First-principles data

| Formula | Symmetry | System | Functional | Result |
|---|---|---|---|---|
| trigonal BaAlGeH | P3m1 | ε_[0001] = +1.5%, uniaxial | LDA | reciprocal of the direction-averaged inverse hole effective mass 0.582 m_0; elastic strain energy 0.690 meV per atom; stress along the uniaxial loading direction (positive for tension) 0.828 GPa |
| tetragonal BaCdAsF | P4/nmm | - | r2SCAN | reciprocal of the direction-averaged inverse hole effective mass 0.424 m_0 |
| rhombohedral ordered PbZnS0.5Se1.5 | R3m | - | optB88-vdW | reciprocal of the direction-averaged inverse hole effective mass 0.586 m_0 |
| C8H6N2O2S4 | P-1 | - | r2SCAN+D3(BJ) | reciprocal of the direction-averaged inverse hole effective mass 0.822 m_0 |